Relaxed structures from a DFT study of these cases:
- trichloro(cyclopentadienyl)hafnium adsorbed on bare cubic TaN(100), distorted
- the reaction HfCpCl3 → Hf(C5H5)Cl2* + Cl* (HfCpCl3 = trichloro(cyclopentadienyl)hafnium) on bare cubic TaN(100), distorted
- the reaction HfCpCl3 → C5H4Cl3Hf* + H* (by C-H scission, on the surface's metal atoms; HfCpCl3 = trichloro(cyclopentadienyl)hafnium) on bare cubic TaN(100), distorted
- the reaction HfCpCl3 → C5H4Cl3Hf* + H* (by C-H scission, with the H going to the surface's N; HfCpCl3 = trichloro(cyclopentadienyl)hafnium) on bare cubic TaN(100), distorted

They can include metastable forms and reference structures, such as a clean host or a free molecule. Learned potentials proposed many of the starting structures, and made any amorphous part.

A slab (C5Cl3H5HfN48Ta48), relaxed in r2SCAN+rVV10 with the first 32 atoms held:
110
Lattice="12.4087 0 0 0 12.4087 0 0 0 25" pbc="T T F"
N 0 0 6
N 3.102 0 6
N 6.204 0 6
N 9.306 0 6
Ta 1.551 1.551 6
Ta 4.653 1.551 6
Ta 7.755 1.551 6
Ta 10.858 1.551 6
N 0 3.102 6
N 3.102 3.102 6
N 6.204 3.102 6
N 9.306 3.102 6
Ta 1.551 4.653 6
Ta 4.653 4.653 6
Ta 7.755 4.653 6
Ta 10.858 4.653 6
N 0 6.204 6
N 3.102 6.204 6
N 6.204 6.204 6
N 9.306 6.204 6
Ta 1.551 7.755 6
Ta 4.653 7.755 6
Ta 7.755 7.755 6
Ta 10.858 7.755 6
N 0 9.306 6
N 3.102 9.306 6
N 6.204 9.306 6
N 9.306 9.306 6
Ta 1.551 10.858 6
Ta 4.653 10.858 6
Ta 7.755 10.858 6
Ta 10.858 10.858 6
N 4.648 7.588 8.038
N 4.641 1.375 8.132
N 10.837 1.351 8.122
N 1.597 1.731 8.111
N 7.817 1.722 8.105
Ta 3.302 3.118 8.109
Ta 9.496 3.105 8.139
N 1.587 4.477 8.104
N 7.82 4.505 8.107
N 4.645 4.851 8.147
N 10.846 4.852 8.124
N 10.859 7.59 8.145
N 1.607 7.935 8.109
N 7.711 7.954 8.056
Ta 9.443 9.292 8.124
N 1.595 10.689 8.101
N 7.738 10.662 8.086
N 10.836 11.014 8.145
N 4.661 11.052 8.078
Ta 2.927 12.405 8.145
Ta 6.129 3.116 8.209
Ta 12.318 3.101 8.216
Ta 0.141 6.219 8.201
Ta 2.933 6.213 8.158
Ta 9.13 6.254 8.151
Ta 3.307 9.318 8.185
Ta 12.331 9.307 8.214
Ta 0.136 12.4 8.2
Ta 6.358 12.399 8.228
Ta 9.118 12.375 8.155
Ta 6.332 6.24 8.251
Ta 6.045 9.309 8.362
Ta 1.448 1.583 10.207
Ta 10.962 1.64 10.215
Ta 4.798 1.681 10.24
Ta 7.656 1.659 10.22
Ta 1.468 4.633 10.205
Ta 7.65 4.571 10.224
Ta 10.97 4.574 10.222
Ta 1.447 7.828 10.223
Ta 1.442 10.783 10.217
N 3.073 0.035 10.295
N 9.323 0.04 10.319
Ta 4.799 4.549 10.252
N 3.089 6.212 10.348
N 9.354 6.154 10.311
Ta 7.794 7.647 10.259
Ta 11.023 7.862 10.25
N 9.358 9.311 10.327
Ta 11.013 10.745 10.25
Ta 4.657 10.838 10.289
Ta 7.709 10.946 10.306
N 3.126 3.107 10.391
N 9.334 3.111 10.431
Ta 4.697 7.827 10.403
N 3.055 9.294 10.428
N 6.162 0.063 10.485
N 6.161 6.171 10.54
N 12.381 0.001 10.563
N 12.39 6.201 10.578
N 6.304 9.311 10.616
N 0.047 3.109 10.777
N 6.228 3.112 10.968
N 0.035 9.306 10.957
Cl 8.065 7.59 12.743
Cl 7.766 10.894 12.814
Cl 4.479 11.032 12.772
Hf 5.861 8.897 12.853
H 3.604 6.64 13.192
C 4.243 7.252 13.808
H 6.073 6.007 14.034
H 3.007 9.061 14.183
C 5.526 6.9 14.294
C 3.912 8.507 14.374
C 5.981 7.932 15.152
C 4.983 8.926 15.199
H 6.935 7.963 15.657
H 5.036 9.856 15.746

A slab (C5Cl3H5HfN48Ta48), relaxed in r2SCAN+rVV10 with the first 32 atoms held:
110
Lattice="12.4087 0 0 0 12.4087 0 0 0 25" pbc="T T F"
N 0 0 6
N 3.102 0 6
N 6.204 0 6
N 9.306 0 6
Ta 1.551 1.551 6
Ta 4.653 1.551 6
Ta 7.755 1.551 6
Ta 10.858 1.551 6
N 0 3.102 6
N 3.102 3.102 6
N 6.204 3.102 6
N 9.306 3.102 6
Ta 1.551 4.653 6
Ta 4.653 4.653 6
Ta 7.755 4.653 6
Ta 10.858 4.653 6
N 0 6.204 6
N 3.102 6.204 6
N 6.204 6.204 6
N 9.306 6.204 6
Ta 1.551 7.755 6
Ta 4.653 7.755 6
Ta 7.755 7.755 6
Ta 10.858 7.755 6
N 0 9.306 6
N 3.102 9.306 6
N 6.204 9.306 6
N 9.306 9.306 6
Ta 1.551 10.858 6
Ta 4.653 10.858 6
Ta 7.755 10.858 6
Ta 10.858 10.858 6
N 4.7 7.531 8.049
N 4.59 1.346 8.098
N 10.803 1.455 8.133
N 1.613 1.743 8.102
N 7.796 1.735 8.129
Ta 9.398 3.242 8.128
N 1.61 4.483 8.106
N 7.641 4.533 8.055
N 4.669 4.842 8.077
N 10.97 4.829 8.146
N 10.865 7.568 8.14
N 7.784 7.825 8.101
N 1.609 7.952 8.102
Ta 9.459 9.281 8.111
N 1.603 10.672 8.107
N 4.609 11.011 8.11
N 10.841 11.033 8.14
Ta 9.153 12.399 8.104
Ta 0.145 0.019 8.18
Ta 2.883 0.002 8.153
Ta 3.332 3.126 8.159
Ta 6.034 3.104 8.2
Ta 12.352 3.113 8.246
Ta 9.215 6.107 8.181
Ta 0.194 6.218 8.191
Ta 2.948 6.206 8.165
Ta 3.334 9.252 8.162
Ta 6.085 9.251 8.228
Ta 12.328 9.309 8.223
N 7.776 10.662 8.156
Ta 6.297 12.396 8.21
Ta 6.322 6.189 8.455
Ta 4.78 1.445 10.216
Ta 7.622 1.427 10.231
Ta 1.441 1.647 10.22
Ta 10.989 1.684 10.233
Ta 1.451 4.588 10.228
Ta 11.01 4.564 10.248
Ta 1.441 7.836 10.22
Ta 11.004 7.853 10.235
Ta 10.981 10.738 10.232
Ta 1.434 10.782 10.217
Ta 4.792 10.981 10.227
N 9.302 0.002 10.336
N 9.337 3.067 10.335
Ta 7.809 4.699 10.297
N 3.071 6.205 10.331
Ta 4.661 7.852 10.266
N 9.339 9.32 10.345
N 3.112 9.382 10.35
Ta 7.628 10.992 10.252
N 3.14 3.076 10.403
Ta 4.729 4.612 10.353
N 9.43 6.231 10.365
Ta 7.735 7.686 10.36
N 3.066 12.407 10.356
N 12.37 0.012 10.516
N 6.245 3.058 10.482
N 6.261 9.355 10.487
N 0.013 6.211 10.557
N 6.15 6.216 10.693
N 0.037 3.109 10.926
N 0.03 9.314 10.908
N 6.199 0.01 10.979
Cl 8 4.503 12.775
Cl 4.455 7.946 12.763
Hf 5.788 5.764 12.883
Cl 7.752 7.715 12.857
H 3.572 3.506 13.332
C 4.204 4.146 13.925
H 6.045 2.928 14.206
H 2.959 5.969 14.209
C 5.49 3.828 14.424
C 3.868 5.429 14.423
C 5.94 4.904 15.228
C 4.939 5.895 15.226
H 6.896 4.966 15.726
H 4.988 6.851 15.726

A slab (C5Cl3H5HfN48Ta48), relaxed in r2SCAN+rVV10 with the first 32 atoms held:
110
Lattice="12.4087 0 0 0 12.4087 0 0 0 25" pbc="T T F"
N 0 0 6
N 3.102 0 6
N 6.204 0 6
N 9.306 0 6
Ta 1.551 1.551 6
Ta 4.653 1.551 6
Ta 7.755 1.551 6
Ta 10.858 1.551 6
N 0 3.102 6
N 3.102 3.102 6
N 6.204 3.102 6
N 9.306 3.102 6
Ta 1.551 4.653 6
Ta 4.653 4.653 6
Ta 7.755 4.653 6
Ta 10.858 4.653 6
N 0 6.204 6
N 3.102 6.204 6
N 6.204 6.204 6
N 9.306 6.204 6
Ta 1.551 7.755 6
Ta 4.653 7.755 6
Ta 7.755 7.755 6
Ta 10.858 7.755 6
N 0 9.306 6
N 3.102 9.306 6
N 6.204 9.306 6
N 9.306 9.306 6
Ta 1.551 10.858 6
Ta 4.653 10.858 6
Ta 7.755 10.858 6
Ta 10.858 10.858 6
N 4.623 1.39 8.102
N 10.822 1.376 8.102
N 1.566 1.733 8.133
N 7.775 1.734 8.119
N 1.568 4.465 8.134
N 7.783 4.476 8.122
N 4.598 4.821 8.128
N 10.806 4.823 8.107
Ta 2.922 6.205 8.134
N 4.616 7.587 8.094
N 10.81 7.584 8.108
N 1.569 7.942 8.13
N 7.761 7.933 8.083
N 1.572 10.675 8.132
N 7.773 10.663 8.139
N 4.616 11.022 8.101
N 10.823 11.024 8.098
Ta 9.131 12.4 8.132
Ta 0.091 0.001 8.216
Ta 2.935 0.002 8.16
Ta 3.284 3.101 8.153
Ta 6.063 3.133 8.185
Ta 9.493 3.1 8.153
Ta 12.272 3.101 8.187
Ta 0.074 6.202 8.208
Ta 6.254 6.192 8.245
Ta 9.115 6.199 8.217
Ta 3.287 9.308 8.153
Ta 6.056 9.293 8.222
Ta 9.493 9.307 8.151
Ta 12.274 9.301 8.179
Ta 6.293 12.401 8.211
Ta 1.425 1.445 10.239
Ta 4.756 1.429 10.215
Ta 7.626 1.43 10.228
Ta 10.968 1.464 10.216
Ta 10.983 4.742 10.225
Ta 1.417 4.755 10.236
Ta 1.42 7.651 10.233
Ta 7.709 7.692 10.21
Ta 10.983 7.652 10.226
Ta 10.968 10.936 10.214
Ta 1.425 10.954 10.237
Ta 4.763 10.952 10.222
Ta 7.617 10.966 10.245
N 3.126 3.103 10.259
N 9.319 3.086 10.28
Ta 4.787 4.743 10.342
Ta 7.703 4.703 10.316
Ta 4.734 7.725 10.308
N 3.095 9.305 10.273
N 9.323 9.306 10.305
N 6.211 3.052 10.43
N 3.054 6.193 10.354
N 9.284 12.403 10.426
N 0.022 3.094 10.539
N 9.33 6.207 10.478
N 0.016 9.303 10.537
N 6.246 9.33 10.54
N 3.071 12.4 10.455
N 12.394 12.406 10.914
N 12.406 6.203 10.952
N 6.197 12.406 10.956
N 6.363 6.348 11.091
H 8.607 8.567 12.493
Cl 4.198 7.772 12.843
Cl 7.789 4.219 12.87
Cl 4.488 4.478 12.909
Hf 6.247 6.252 13.094
C 8.076 8.063 13.295
H 6.332 9.396 13.645
H 9.387 6.325 13.741
C 8.533 6.927 14.005
C 6.921 8.548 13.955
C 7.666 6.711 15.099
C 6.667 7.717 15.068
H 7.746 5.909 15.819
H 5.845 7.823 15.761

A slab (C5Cl3H5HfN48Ta48), relaxed in r2SCAN+rVV10 with the first 32 atoms held:
110
Lattice="12.4087 0 0 0 12.4087 0 0 0 25" pbc="T T F"
N 0 0 6
N 3.102 0 6
N 6.204 0 6
N 9.306 0 6
Ta 1.551 1.551 6
Ta 4.653 1.551 6
Ta 7.755 1.551 6
Ta 10.858 1.551 6
N 0 3.102 6
N 3.102 3.102 6
N 6.204 3.102 6
N 9.306 3.102 6
Ta 1.551 4.653 6
Ta 4.653 4.653 6
Ta 7.755 4.653 6
Ta 10.858 4.653 6
N 0 6.204 6
N 3.102 6.204 6
N 6.204 6.204 6
N 9.306 6.204 6
Ta 1.551 7.755 6
Ta 4.653 7.755 6
Ta 7.755 7.755 6
Ta 10.858 7.755 6
N 0 9.306 6
N 3.102 9.306 6
N 6.204 9.306 6
N 9.306 9.306 6
Ta 1.551 10.858 6
Ta 4.653 10.858 6
Ta 7.755 10.858 6
Ta 10.858 10.858 6
N 4.649 11.021 8.039
N 10.846 1.349 8.124
N 4.643 1.353 8.149
N 1.586 1.726 8.106
N 7.825 1.699 8.107
Ta 3.303 3.085 8.104
Ta 9.502 3.098 8.138
N 1.599 4.473 8.114
N 7.823 4.478 8.104
N 4.639 4.827 8.135
N 10.836 4.854 8.121
Ta 2.934 6.212 8.144
N 4.67 7.563 8.079
N 10.836 7.596 8.144
N 1.589 7.924 8.102
N 7.732 7.951 8.086
Ta 9.44 9.318 8.126
N 1.604 10.674 8.11
N 7.708 10.657 8.055
N 10.857 11.022 8.144
Ta 6.133 3.087 8.207
Ta 12.315 3.103 8.216
Ta 0.134 6.211 8.207
Ta 6.361 6.21 8.227
Ta 9.114 6.24 8.155
Ta 3.304 9.291 8.18
Ta 12.327 9.304 8.213
Ta 0.138 12.391 8.208
Ta 2.936 12.395 8.156
Ta 6.333 12.372 8.247
Ta 9.127 12.355 8.152
Ta 6.044 9.304 8.376
Ta 1.474 1.547 10.203
Ta 7.652 1.631 10.224
Ta 10.973 1.621 10.22
Ta 4.804 4.514 10.241
Ta 7.658 4.54 10.22
Ta 1.451 4.641 10.206
Ta 10.962 4.566 10.213
Ta 1.445 7.817 10.215
Ta 11.01 7.862 10.249
Ta 1.451 10.791 10.222
Ta 11.022 10.753 10.249
N 9.353 0.047 10.312
Ta 4.806 1.653 10.253
N 3.074 6.167 10.301
N 9.323 6.161 10.32
Ta 7.711 7.667 10.307
Ta 4.655 7.774 10.293
N 9.359 9.299 10.33
Ta 7.796 10.958 10.259
N 3.128 3.093 10.378
N 9.338 3.089 10.428
N 3.05 9.316 10.427
Ta 4.696 10.778 10.407
N 3.09 12.396 10.354
N 6.163 0.026 10.535
N 6.164 6.138 10.483
N 12.378 6.203 10.578
N 6.305 9.298 10.625
N 12.389 12.406 10.594
N 0.06 3.092 10.743
N 0.037 9.304 10.943
N 6.233 3.088 10.978
Cl 8.063 11.019 12.744
Cl 4.479 7.575 12.775
Cl 7.767 7.715 12.816
Hf 5.86 9.709 12.859
H 3.613 11.975 13.209
C 4.249 11.357 13.824
H 6.084 0.184 14.058
H 3.004 9.55 14.187
C 5.533 11.701 14.312
C 3.912 10.1 14.381
C 4.981 9.672 15.205
C 5.984 10.661 15.163
H 5.029 8.739 15.746
H 6.937 10.623 15.668

A slab (C5Cl3H5HfN48Ta48), relaxed in r2SCAN+rVV10 with the first 32 atoms held:
110
Lattice="12.4087 0 0 0 12.4087 0 0 0 25" pbc="T T F"
N 0 0 6
N 3.102 0 6
N 6.204 0 6
N 9.306 0 6
Ta 1.551 1.551 6
Ta 4.653 1.551 6
Ta 7.755 1.551 6
Ta 10.858 1.551 6
N 0 3.102 6
N 3.102 3.102 6
N 6.204 3.102 6
N 9.306 3.102 6
Ta 1.551 4.653 6
Ta 4.653 4.653 6
Ta 7.755 4.653 6
Ta 10.858 4.653 6
N 0 6.204 6
N 3.102 6.204 6
N 6.204 6.204 6
N 9.306 6.204 6
Ta 1.551 7.755 6
Ta 4.653 7.755 6
Ta 7.755 7.755 6
Ta 10.858 7.755 6
N 0 9.306 6
N 3.102 9.306 6
N 6.204 9.306 6
N 9.306 9.306 6
Ta 1.551 10.858 6
Ta 4.653 10.858 6
Ta 7.755 10.858 6
Ta 10.858 10.858 6
N 4.603 1.356 8.097
N 10.83 1.395 8.095
N 1.591 1.748 8.093
N 7.788 1.699 8.139
Ta 9.45 3.138 8.138
N 1.596 4.473 8.135
N 7.738 4.472 8.147
N 4.614 4.835 8.103
N 10.873 4.826 8.143
Ta 2.88 6.203 8.149
Ta 9.169 6.17 8.107
N 4.606 7.559 8.095
N 10.824 7.613 8.127
N 1.597 7.941 8.101
N 7.776 7.911 8.142
Ta 9.423 9.355 8.113
N 1.593 10.681 8.109
N 7.714 10.677 8.147
N 4.609 11.035 8.101
Ta 9.167 12.353 8.108
Ta 0.156 0.022 8.218
Ta 2.877 0.004 8.153
Ta 3.309 3.099 8.162
Ta 6.055 3.09 8.193
Ta 0.16 6.194 8.195
Ta 6.288 6.201 8.234
Ta 3.312 9.299 8.159
Ta 6.044 9.291 8.204
Ta 12.322 9.319 8.233
N 10.881 11.037 8.15
Ta 6.283 12.404 8.233
Ta 12.343 3.121 8.262
Ta 7.621 1.44 10.235
Ta 4.781 1.48 10.217
Ta 10.931 1.637 10.206
Ta 4.772 4.72 10.217
Ta 7.622 4.767 10.242
Ta 7.629 7.644 10.237
Ta 4.77 7.693 10.216
Ta 1.423 7.875 10.219
Ta 10.983 7.892 10.23
Ta 1.425 10.758 10.23
Ta 4.775 10.924 10.222
Ta 7.634 10.97 10.242
N 9.301 0 10.339
Ta 1.47 1.594 10.306
N 3.163 3.114 10.319
Ta 1.407 4.557 10.348
Ta 10.935 4.578 10.321
N 3.072 6.204 10.295
N 9.294 6.218 10.311
Ta 10.989 10.738 10.251
N 3.09 12.396 10.307
N 9.281 3.095 10.36
N 12.385 6.252 10.445
N 3.143 9.309 10.382
N 9.306 9.31 10.355
N 12.365 12.389 10.536
N 6.239 3.099 10.554
N 6.242 9.304 10.559
N 6.167 6.211 10.896
N 6.176 12.405 10.906
N 0.007 9.311 10.964
N 12.276 2.957 11.098
H 10.033 0.73 12.522
Cl 2.032 1.549 12.844
Cl 1.712 4.835 12.921
Cl 10.812 5.054 12.874
Hf 12.379 3.048 13.112
C 10.565 1.228 13.325
H 12.322 12.315 13.651
H 9.246 2.954 13.796
C 11.73 0.748 13.971
C 10.108 2.357 14.047
C 11.992 1.576 15.085
C 10.986 2.576 15.131
H 0.413 1.472 15.769
H 10.908 3.373 15.856

A slab (C5Cl3H5HfN48Ta48), relaxed in r2SCAN+rVV10 with the first 32 atoms held:
110
Lattice="12.4087 0 0 0 12.4087 0 0 0 25" pbc="T T F"
N 0 0 6
N 3.102 0 6
N 6.204 0 6
N 9.306 0 6
Ta 1.551 1.551 6
Ta 4.653 1.551 6
Ta 7.755 1.551 6
Ta 10.858 1.551 6
N 0 3.102 6
N 3.102 3.102 6
N 6.204 3.102 6
N 9.306 3.102 6
Ta 1.551 4.653 6
Ta 4.653 4.653 6
Ta 7.755 4.653 6
Ta 10.858 4.653 6
N 0 6.204 6
N 3.102 6.204 6
N 6.204 6.204 6
N 9.306 6.204 6
Ta 1.551 7.755 6
Ta 4.653 7.755 6
Ta 7.755 7.755 6
Ta 10.858 7.755 6
N 0 9.306 6
N 3.102 9.306 6
N 6.204 9.306 6
N 9.306 9.306 6
Ta 1.551 10.858 6
Ta 4.653 10.858 6
Ta 7.755 10.858 6
Ta 10.858 10.858 6
Ta 9.117 0.003 8.105
N 4.604 1.371 8.109
N 10.817 1.386 8.132
N 1.59 1.736 8.118
N 7.76 1.741 8.13
Ta 3.305 3.121 8.144
Ta 9.457 3.155 8.133
N 1.573 4.457 8.101
N 7.728 4.494 8.06
N 10.896 4.818 8.117
N 4.67 4.864 8.088
Ta 2.929 6.202 8.143
N 4.666 7.543 8.104
N 10.875 7.559 8.085
N 1.56 7.943 8.104
N 7.766 7.906 8.09
Ta 3.303 9.274 8.138
Ta 9.461 9.257 8.132
N 1.579 10.654 8.111
N 7.771 10.669 8.134
N 4.603 11.019 8.105
N 10.813 11.031 8.129
Ta 2.909 12.402 8.142
Ta 0.127 -0.001 8.219
Ta 6.051 3.114 8.187
Ta 12.295 3.105 8.249
Ta 0.142 6.187 8.236
Ta 6.075 9.284 8.213
Ta 12.264 9.294 8.236
Ta 6.29 12.403 8.219
Ta 6.381 6.213 8.284
Ta 9.173 6.183 8.272
Ta 4.751 1.434 10.221
Ta 7.62 1.429 10.232
Ta 1.455 1.582 10.217
Ta 10.942 1.645 10.219
Ta 4.679 4.628 10.179
Ta 1.493 4.662 10.202
Ta 1.524 7.725 10.196
Ta 4.728 7.779 10.192
Ta 10.954 10.819 10.206
Ta 1.487 10.942 10.197
Ta 4.765 10.932 10.219
Ta 7.635 10.97 10.237
N 9.284 3.049 10.336
Ta 10.951 4.583 10.346
Ta 7.692 4.677 10.28
Ta 7.691 7.693 10.337
Ta 10.972 7.913 10.281
N 9.293 9.368 10.322
N 3.075 0.016 10.438
N 9.293 0.005 10.36
N 3.128 3.075 10.388
N 3.082 6.202 10.442
N 3.143 9.329 10.369
N 6.183 3.062 10.466
N 0.002 6.221 10.529
N 9.381 6.21 10.524
N 6.221 9.332 10.522
N 12.362 0.025 10.618
N 6.107 6.18 10.563
N 0.141 9.367 10.551
N 0.058 3.112 10.723
N 6.185 12.402 10.929
Cl 7.651 4.463 12.766
Hf 9.783 5.824 12.803
Cl 7.803 7.684 12.839
Cl 10.998 8.077 12.774
H 12.071 3.628 13.299
C 11.424 4.266 13.877
H 0.205 6.133 14.102
H 9.625 3.001 14.205
C 11.723 5.572 14.336
C 10.152 3.923 14.394
C 10.644 6.026 15.137
C 9.674 5.006 15.171
H 10.569 6.992 15.612
H 8.719 5.053 15.672

A slab (C5Cl3H5HfN48Ta48), relaxed in r2SCAN+rVV10 with the first 32 atoms held:
110
Lattice="12.4087 0 0 0 12.4087 0 0 0 25" pbc="T T F"
N 0 0 6
N 3.102 0 6
N 6.204 0 6
N 9.306 0 6
Ta 1.551 1.551 6
Ta 4.653 1.551 6
Ta 7.755 1.551 6
Ta 10.858 1.551 6
N 0 3.102 6
N 3.102 3.102 6
N 6.204 3.102 6
N 9.306 3.102 6
Ta 1.551 4.653 6
Ta 4.653 4.653 6
Ta 7.755 4.653 6
Ta 10.858 4.653 6
N 0 6.204 6
N 3.102 6.204 6
N 6.204 6.204 6
N 9.306 6.204 6
Ta 1.551 7.755 6
Ta 4.653 7.755 6
Ta 7.755 7.755 6
Ta 10.858 7.755 6
N 0 9.306 6
N 3.102 9.306 6
N 6.204 9.306 6
N 9.306 9.306 6
Ta 1.551 10.858 6
Ta 4.653 10.858 6
Ta 7.755 10.858 6
Ta 10.858 10.858 6
Ta 0.168 0.017 8.112
Ta 6.424 0.004 8.145
N 4.728 1.389 8.112
N 10.863 1.358 8.119
N 7.747 1.749 8.1
Ta 12.253 3.075 8.124
N 1.534 4.476 8.115
N 7.763 4.45 8.088
N 10.882 4.823 8.111
N 4.633 4.851 8.064
Ta 0.167 6.229 8.116
N 4.665 7.556 8.109
N 10.855 7.57 8.123
N 7.724 7.908 8.115
N 1.549 7.951 8.12
Ta 12.251 9.293 8.117
N 1.535 10.697 8.123
N 7.733 10.653 8.108
N 4.728 11.04 8.104
N 10.883 11.03 8.15
Ta 3.037 0.013 8.216
N 1.558 1.728 8.152
Ta 3.261 3.106 8.222
Ta 6.021 3.143 8.17
Ta 9.429 3.103 8.248
Ta 6.384 6.162 8.202
Ta 9.134 6.19 8.215
Ta 3.244 9.309 8.191
Ta 6.009 9.277 8.159
Ta 9.412 9.291 8.246
Ta 9.179 12.403 8.21
Ta 2.957 6.231 8.256
Ta 1.679 1.436 10.249
Ta 4.535 1.456 10.233
Ta 7.828 1.527 10.203
Ta 10.798 1.606 10.212
Ta 10.768 4.566 10.201
Ta 1.628 4.75 10.195
Ta 10.77 7.868 10.215
Ta 10.74 10.792 10.231
Ta 7.823 10.858 10.207
Ta 1.671 10.972 10.227
Ta 4.546 10.964 10.217
Ta 4.569 4.563 10.266
Ta 7.905 4.62 10.302
N 12.377 6.188 10.309
Ta 4.553 7.838 10.279
Ta 7.88 7.821 10.32
N 12.398 9.346 10.332
N 6.234 0.005 10.425
N 6.209 3.049 10.353
N 12.407 3.093 10.369
N 6.216 6.19 10.362
Ta 1.603 7.675 10.368
N 6.182 9.376 10.356
N 0.003 12.406 10.372
N 3.022 3.06 10.527
N 3.187 6.206 10.509
N 9.387 6.238 10.495
N 3.076 9.352 10.523
N 9.345 0.001 10.619
N 9.308 3.026 10.664
N 9.27 9.334 10.767
N 3.113 12.406 10.951
Hf 6.146 6.629 12.563
Cl 4.583 4.619 12.784
Cl 7.922 4.828 12.824
Cl 1.402 7.655 12.767
H 4.489 9.247 13.2
H 7.189 9.511 13.257
C 5.194 8.587 13.681
C 6.611 8.734 13.732
C 4.849 7.468 14.484
H 3.848 7.087 14.621
C 7.124 7.707 14.564
H 8.168 7.532 14.778
C 6.038 6.932 15.03
H 6.109 6.054 15.655

A slab (C5Cl3H5HfN48Ta48), relaxed in r2SCAN+rVV10 with the first 32 atoms held:
110
Lattice="12.4087 0 0 0 12.4087 0 0 0 25" pbc="T T F"
N 0 0 6
N 3.102 0 6
N 6.204 0 6
N 9.306 0 6
Ta 1.551 1.551 6
Ta 4.653 1.551 6
Ta 7.755 1.551 6
Ta 10.858 1.551 6
N 0 3.102 6
N 3.102 3.102 6
N 6.204 3.102 6
N 9.306 3.102 6
Ta 1.551 4.653 6
Ta 4.653 4.653 6
Ta 7.755 4.653 6
Ta 10.858 4.653 6
N 0 6.204 6
N 3.102 6.204 6
N 6.204 6.204 6
N 9.306 6.204 6
Ta 1.551 7.755 6
Ta 4.653 7.755 6
Ta 7.755 7.755 6
Ta 10.858 7.755 6
N 0 9.306 6
N 3.102 9.306 6
N 6.204 9.306 6
N 9.306 9.306 6
Ta 1.551 10.858 6
Ta 4.653 10.858 6
Ta 7.755 10.858 6
Ta 10.858 10.858 6
N 7.626 4.589 8.05
N 7.73 7.792 8.034
Ta 0.182 0.041 8.138
N 4.601 1.338 8.102
N 10.786 1.458 8.12
N 1.703 1.725 8.105
N 7.858 1.789 8.09
Ta 9.414 3.276 8.115
N 1.621 4.476 8.098
N 4.728 4.886 8.082
N 4.653 7.55 8.075
N 10.846 7.541 8.15
N 1.614 7.96 8.079
N 1.483 10.66 8.093
N 7.661 10.683 8.126
N 4.761 11.043 8.131
N 10.93 11.038 8.1
Ta 9.155 12.399 8.138
Ta 6.38 0.055 8.168
Ta 3.348 3.138 8.156
Ta 6.059 3.137 8.191
Ta 12.37 3.111 8.207
N 10.991 4.842 8.17
Ta 0.199 6.219 8.183
Ta 2.968 6.194 8.16
Ta 6.067 9.217 8.246
Ta 3.295 9.305 8.166
Ta 9.38 9.265 8.184
Ta 12.251 9.253 8.166
Ta 2.954 12.359 8.179
Ta 9.192 6.139 8.277
Ta 6.32 6.223 8.575
Ta 7.686 1.427 10.165
Ta 4.74 1.57 10.177
Ta 1.444 1.656 10.197
Ta 11.017 1.691 10.214
Ta 1.463 4.597 10.215
Ta 1.518 7.763 10.177
Ta 10.798 7.844 10.242
Ta 7.897 10.727 10.203
Ta 4.618 10.822 10.201
Ta 10.801 10.812 10.184
Ta 1.618 10.893 10.164
N 9.388 3.054 10.349
Ta 4.702 4.524 10.331
Ta 7.871 4.571 10.34
Ta 11.041 4.581 10.257
N 3.093 6.15 10.338
Ta 4.525 7.883 10.327
N 9.351 0.037 10.416
N 3.111 0.063 10.445
N 3.098 3.063 10.356
N 12.395 12.393 10.438
N 6.305 3.028 10.467
N 9.442 6.152 10.52
N 0 6.259 10.522
Ta 7.96 7.909 10.489
N 0.007 9.343 10.472
N 6.219 9.342 10.509
N 3.006 9.362 10.502
N 6.216 12.301 10.457
N 6.232 6.26 10.691
N 0.057 3.113 10.936
N 9.497 9.446 11.182
H 9.527 9.458 12.21
C 7.909 7.879 12.687
Cl 7.774 4.147 12.831
Hf 6.273 6.229 12.76
Cl 4.114 7.644 12.831
Cl 4.504 4.377 12.875
H 9.308 6.242 13.24
H 6.219 9.254 13.156
C 8.503 6.895 13.535
C 6.883 8.473 13.489
C 6.812 7.824 14.747
C 7.821 6.842 14.776
H 6.11 8.042 15.539
H 8.035 6.17 15.595
